r2SCAN+rVV10 run on wurtzite-type AlN with calcium substituted on 8.33% and titanium on 8.33% of the cation sites, uniform switching path through layered-hexagonal, (0001) film, ε_biax = +3%, one quasirandom Al₄₀Ca₄Ti₄N₄₈ cell finished: mean travel of the anions relative to the cations = 1.012 Å, effective charge of an anion over its travel = -3.12 e
r²SCAN run on rock salt Al0.75Sc0.25N with As on 4.17% of the anion sites, stress-free, one quasi-random Al36Sc12N46As2 cell (remark: the same calculation in r2SCAN+rVV10 missed its lab check) finished: energy relative to the wurtzite phase = 311.5 meV per formula unit
r2SCAN molecular dynamics run on H-passivated Si(111) (one H per top Si) after 5.2 per nm² of H-to-F exchange, one impact of a neutral 25 eV Ar atom, projectile launched perpendicular to the surface, aimed to miss fluorine at height 1.6 Å by 1.28 Å and silicon at depth 0.1 Å by 1.25 Å, 0 K substrate, negative depths lie above the highest host atom (remark: one trajectory, not a mean) finished: kinetic energy of the slab (at 32.6 fs) = 6.35 eV, kinetic energy of the slab (at 39.9 fs) = 5.53 eV, kinetic energy of the slab (at 87.9 fs) = 5.49 eV, kinetic energy of the slab (at 227.4 fs) = 5.64 eV, kinetic energy of the slab (at 336.9 fs) = 3.85 eV, kinetic energy of the slab (at 498.9 fs) = 2.80 eV
r2SCAN on r2SCAN+rVV10 geometries run on bare Ru(0001), Hf atom (bonded to 4 O, and to Ru of the surface) of intact adsorbed Hf(OiPr)4, coverage 0.63 per nm² finished: Bader charge of Hf (ground state) = 2.29 e, Bader charge of Hf (with the core hole, counting its charge) = 2.13 e, adsorbate's gain of Bader electrons with the core hole (which overstates the charge transfer) = 0.98